First-principles data

Formula & Symmetry & System & Method & Remark & Result & measured \\
\hline
stannite Cu$_{2}$CdGeTe$_{4}$ & - & lead incorporated on the cadmium sublattice, 1 of 5 replaced & HSE06 & - & computed largest eigenvalue gap in the neighborhood of the Fermi level 1.070 eV; computed ε(lowest unoccupied) − ε(highest occupied) 1.070 eV & - \\
4H-zinc(II) sulfide & - & germanium incorporated on the zinc sublattice (site 2 of 2), 1 of 16 replaced & B3PW91 & - & computed largest eigenvalue gap in the neighborhood of the Fermi level 2.214 eV; computed ε(lowest unoccupied) − ε(highest occupied) 2.214 eV & undoped ZnS (4H, P63mc): band gap 3.85 eV \\
KGaPo$_{2}$ & I4/mcm & germanium incorporated on the gallium sublattice, 1 of 8 replaced & HSE06 & doubtful & computed largest eigenvalue gap in the neighborhood of the Fermi level 0.265 eV; cell spin magnetic moment 1 μB & - \\
Mg$_{3}$Cd$_{3}$Zn$_{2}$O$_{8}$ (magnesium cadmium zinc oxide) & C2/m & neutral antisite cadmium on the zinc sublattice, 32 atoms per supercell & HSE06 & - & computed largest eigenvalue gap in the neighborhood of the Fermi level 2.558 eV; computed ε(lowest unoccupied) − ε(highest occupied) 2.558 eV & - \\